crystal  space group  method  result
SrIrO4  C2/c  MACE-MPA-0 (machine-learned potential)  shear modulus (Hill average) 21.13 GPa; Young's modulus (Hill average) 56.62 GPa; Poisson's ratio (Hill average) 0.340; longitudinal speed of sound in a polycrystal 3.752 km/s; transverse speed of sound in a polycrystal 1.847 km/s; elastic Debye temperature 248.4 K
Hf3RhS6  R-3  MACE-MPA-0 (machine-learned potential)  shear modulus (Hill average) 43.50 GPa; Young's modulus (Hill average) 110.7 GPa; elastic constant C11 142.9 GPa; elastic constant C12 41.54 GPa; elastic constant C13 55.55 GPa; elastic constant C33 139.6 GPa
Cu4BeZnGe2Se6Te2  Pm  PET-MAD-S 1.6 (machine-learned potential)  shear modulus (Hill average) 27.66 GPa; Young's modulus (Hill average) 72.03 GPa; highest zone-centre vibration of the computed cell 453.6 cm⁻¹; energy of mixing from Cu2ZnGeSe3Te and Cu2BeGeSe3Te in the Cm structure 3.867 meV/atom; Poisson's ratio (Hill average) 0.302; longitudinal speed of sound in a polycrystal 4.181 km/s
Au4Cu2Zn3  C2/m  PET-MAD-S 1.6 (machine-learned potential)  shear modulus (Hill average) 25.37 GPa; Young's modulus (Hill average) 70.93 GPa; Poisson's ratio (Hill average) 0.398; longitudinal speed of sound in a polycrystal 3.317 km/s; transverse speed of sound in a polycrystal 1.367 km/s; elastic Debye temperature 186.3 K
Ca2Pd9Sb4  P-3m1  PET-MAD-S 1.6 (machine-learned potential)  shear modulus (Hill average) 14.19 GPa; Young's modulus (Hill average) 40.61 GPa; elastic constant C11 145.3 GPa; elastic constant C12 121.3 GPa; elastic constant C13 66.25 GPa; elastic constant C33 111.7 GPa
K2HfHF5  Amm2  SevenNet-l3i5 (machine-learned potential)  shear modulus (Hill average) 22.69 GPa; Young's modulus (Hill average) 58.61 GPa; highest zone-centre vibration of the computed cell 1364 cm⁻¹; Poisson's ratio (Hill average) 0.291; longitudinal speed of sound in a polycrystal 4.115 km/s; transverse speed of sound in a polycrystal 2.233 km/s
Hf8C4N  R-3m  PET-MAD-S 1.6 (machine-learned potential)  shear modulus (Hill average) 119.3 GPa; Young's modulus (Hill average) 281.8 GPa; elastic constant C11 332.5 GPa; elastic constant C12 66.08 GPa; elastic constant C13 54.77 GPa; elastic constant C33 309.6 GPa
Hf4MoPd3  P4/mmm  PET-OMAD-S (machine-learned potential)  shear modulus (Hill average) 30.65 GPa; Young's modulus (Hill average) 86.05 GPa; elastic constant C11 173.3 GPa; elastic constant C12 135.1 GPa; elastic constant C13 141.8 GPa; elastic constant C33 156.7 GPa